[r²SCAN+D3(BJ)] C16H16N2S4 in P-1, at 2 GPa: CBM effective mass = 1.95 m₀
[rVV10] C9H9ClO3 in P21, at 1.5 GPa (remark: doubtful: two programs disagree under rVV10): CBM effective mass = 6.32 m₀
[DFT-PBEsol] Ga2Al2PSb3 in P1, ordering with P1 symmetry, 42% of pairs unlike: CBM effective mass = 0.08 m₀
[rev-vdW-DF2] MgGeO3 in P21/m, at 3 GPa: CBM effective mass = 0.36 m₀